Computed values

Formula & Case & Functional & Result \\
\hline
gaseous ClF2 & name: chlorine difluoride & ωB97X-D3(BJ) & Hirshfeld charge on Cl 0.30 e; Hirshfeld (stockholder) charge of each F atom -0.15 e; unpaired spin population on chlorine from Hirshfeld analysis 0.52; Hirshfeld spin on each F 0.24 \\
gaseous ClF3⁺ & doublet, cation of: chlorine trifluoride & ωB97X-D3(BJ) & Hirshfeld charge on Cl 0.81 e; min. signed Hirshfeld charge on one F atom 0.04 e; highest q_Hirshfeld among the F atoms 0.10 e; unpaired spin population on chlorine from Hirshfeld analysis 0.47; minimum F atomic spin population (Hirshfeld) 0.05; maximum Hirshfeld spin population on a single F atom 0.24 \\